{"compound": "monoclinic ScAg₃As₂O₈", "space_group": "C2/m", "system": "at p = 4 GPa", "method": "PBEsol", "remark": "without LO-TO splitting", "top optical phonon [cm⁻¹]": 834}
{"compound": "rhombohedral H₄SnNBr₃", "space_group": "R3", "method": "MACE-MPA-0 (machine-learned potential)", "energy of formation [eV per atom]": -0.78}
{"compound": "orthorhombic TiV₃Rh₂Pt₂", "space_group": "Fmmm", "method": "r2SCAN", "energy of formation [eV per atom]": -0.61}
{"compound": "tetragonal HfTi₃Cu₂", "space_group": "P4mm", "method": "r2SCAN", "density of states within about 0.2 eV of the Fermi level [states/eV per atom]": 0.499, "Drude plasma energy (mean over directions) [eV]": 3.153, "Drude plasma energy (in the basal plane) [eV]": 3.482, "Drude plasma energy (along c) [eV]": 2.361, "resistivity times mean free path, ρλ (mean over directions) [10⁻¹⁶ Ω m²]": 18.74, "resistivity times mean free path, ρλ (in the basal plane) [10⁻¹⁶ Ω m²]": 15.14}